DFT results

Ag–GaN(0001̄) interface | DFT (r2SCAN) | interfacial energy 1.68 J/m^2